{"formula": "the reaction Ru(dmbd)(CO)3* → Ru(CH3C(CH2)C(CH2)CH2)(CO)3* + H* on Al-terminated RuAl(100) precovered with 1.9 CH3CH(CH2)CH3 per nm²", "case": "1.61 nm² cell, dmbd: 2,3-dimethylbutadiene", "xc": "rev-vdW-DF2", "remark": "DFT didn't follow the whole path", "r(C···H) of the scissile bond in the transition structure [Å]": 1.83, "ν_imag of the transition state (magnitude, slab frozen) [cm-1]": 565, "total net Bader charge of the adsorbed species in the TS geometry [e]": -3.55, "ZPE difference between transition state and initial state [eV]": -0.20}
{"formula": "CH3CCH* → CH3CC* + H* on η2-CuAl(001) (Al/Cu-terminated, axis convention b < c < a)", "xc": "rev-vdW-DF2", "r(C···H) of the scissile bond in the transition structure [Å]": 1.83, "ν_imag of the transition state (magnitude, slab frozen) [cm-1]": 678, "total net Bader charge of the adsorbed species in the TS geometry [e]": -2.01, "ZPE difference between transition state and initial state [eV]": -0.17}
{"formula": "H elimination from adsorbed cyclo[CH2CH2CH2CH2CH2] to adsorbed cyclo[CH2CH2CH2CH2CH] plus adsorbed H on the Si-terminated Mo5Si3(110) surface", "xc": "rev-vdW-DF2", "r(C···H) of the scissile bond in the transition structure [Å]": 1.56, "ν_imag of the transition state (magnitude, slab frozen) [cm-1]": 913, "total net Bader charge of the adsorbed species in the TS geometry [e]": -0.31, "ZPE difference between transition state and initial state [eV]": -0.17}
{"formula": "the reaction Ru(CH2CHCHCH2)(PhEt)* + O* → Ru(cyclo[C(CH2CH2)CHCHCHCHCH])(CH2CHCHCH2)* + OH* on Ru(10-15) precovered with 5.9 O per nm²", "case": "1.69 nm² cell, PhEt: ethylbenzene", "xc": "rev-vdW-DF2", "remark": "the layer rearranges into a higher form than its reference, and a lower one may exist; the search may have missed a lower arrangement of the layer; further bonds break past the saddle", "r(C···H) of the scissile bond in the transition structure [Å]": 1.49, "H-O separation at the saddle point for the nascent bond [Å]": 1.15, "ν_imag of the transition state (magnitude, slab frozen) [cm-1]": 1154, "total net Bader charge of the adsorbed species in the TS geometry [e]": -0.58, "ZPE difference between transition state and initial state [eV]": -0.22}
{"formula": "the reaction CH3CH2I* → CH2CH2I* + H* on Ir(111) precovered with 7.8 CO per nm²", "case": "1.03 nm² cell", "xc": "rev-vdW-DF2", "remark": "the barrier may be too high, as the path starts above the reactants' lowest state; the layer rearranges into a higher form than its reference, and a lower one may exist", "r(C···H) of the scissile bond in the transition structure [Å]": 1.54, "ν_imag of the transition state (magnitude, slab frozen) [cm-1]": 793, "total net Bader charge of the adsorbed species in the TS geometry [e]": 0.37, "ZPE difference between transition state and initial state [eV]": -0.14}
{"formula": "reaction of 1,3-cyclohexadiene (chd*) to cyclo[CH2CHCHCHCHCH]* + H* on F-covered Rh(111) with 9.9 F per nm²", "case": "1.01 nm² cell, chd: 1,3-cyclohexadiene", "xc": "rev-vdW-DF2", "r(C···H) of the scissile bond in the transition structure [Å]": 1.49, "ν_imag of the transition state (magnitude, slab frozen) [cm-1]": 677, "total net Bader charge of the adsorbed species in the TS geometry [e]": 0.60, "ZPE difference between transition state and initial state [eV]": -0.08}
{"formula": "CH3CHC(ads) → CH2CHC(ads) + H(ads) on C54-TiSi2(131) (Si/Ti termination, a < b < c)", "xc": "rev-vdW-DF2", "r(C···H) of the scissile bond in the transition structure [Å]": 1.62, "ν_imag of the transition state (magnitude, slab frozen) [cm-1]": 798, "total net Bader charge of the adsorbed species in the TS geometry [e]": -1.72, "ZPE difference between transition state and initial state [eV]": -0.15}
{"formula": "the reaction Ni(tmeda)* → Ni(CH3N(CH2)CH2CH2N(CH3)CH3)* + H* on Al-terminated Ni2Al3(10-11)", "case": "tmeda: tetramethylethylenediamine", "xc": "rev-vdW-DF2", "r(C···H) of the scissile bond in the transition structure [Å]": 1.56, "ν_imag of the transition state (magnitude, slab frozen) [cm-1]": 1329, "total net Bader charge of the adsorbed species in the TS geometry [e]": -2.03, "ZPE difference between transition state and initial state [eV]": -0.21}
{"formula": "the reaction Co(acac)2* → Co(CH3C(O)CHC(CH2)O)(acac)* + H* on Si-terminated CoSi2(111) precovered with 2.7 acac per nm²", "case": "1.49 nm² cell, acac: acetylacetonate", "xc": "rev-vdW-DF2", "remark": "the barrier may be far too high, as the path may not begin at the reactant's lowest pose; the surface itself rearranges; the layer rearranges into a higher form than its reference, and a lower one may exist; the search may have missed a lower arrangement of the layer", "r(C···H) of the scissile bond in the transition structure [Å]": 1.69, "ν_imag of the transition state (magnitude, slab frozen) [cm-1]": 1009, "total net Bader charge of the adsorbed species in the TS geometry [e]": -0.54, "ZPE difference between transition state and initial state [eV]": -0.20}
{"formula": "Cp(ads) → cyclo[CCHCHCHCH](ads) + H(ads) on the Cu(111) surface", "xc": "rev-vdW-DF2", "r(C···H) of the scissile bond in the transition structure [Å]": 1.81, "ν_imag of the transition state (magnitude, slab frozen) [cm-1]": 1030, "total net Bader charge of the adsorbed species in the TS geometry [e]": -0.56, "ZPE difference between transition state and initial state [eV]": -0.19}
{"formula": "dissociation of adsorbed CH3OH to adsorbed CH2OH and H on Mo(321) with 1.8 preadsorbed acetylacetonate ligands per nm²", "case": "1.67 nm² cell, acac: acetylacetonate", "xc": "rev-vdW-DF2", "remark": "the layer has a lower arrangement that the search missed", "r(C···H) of the scissile bond in the transition structure [Å]": 1.35, "ν_imag of the transition state (magnitude, slab frozen) [cm-1]": 787, "total net Bader charge of the adsorbed species in the TS geometry [e]": -0.31, "ZPE difference between transition state and initial state [eV]": -0.15}
{"formula": "CH3CH2CH* → CH3CH2C* + H* on Si-terminated HfSi(210) (b < c < a)", "xc": "rev-vdW-DF2", "r(C···H) of the scissile bond in the transition structure [Å]": 1.70, "ν_imag of the transition state (magnitude, slab frozen) [cm-1]": 1017, "total net Bader charge of the adsorbed species in the TS geometry [e]": -1.47, "ZPE difference between transition state and initial state [eV]": -0.15}